1. CaAlSi in No. 63: revTPSS density of states within about 0.2 eV of the Fermi level 0.448 states/eV per atom
2. Ag$_{3}$InSnBi in No. 146: DFT (r2SCAN) (remark: doubtful) density of states within about 0.2 eV of the Fermi level 0.283 states/eV per atom
3. CaIrNiSi$_{2}$ in No. 119: vdW-DF3-opt2 density of states within about 0.2 eV of the Fermi level 0.559 states/eV per atom
4. W2NiAl3 in R-3m: WC density of states within about 0.2 eV of the Fermi level 0.415 states/eV per atom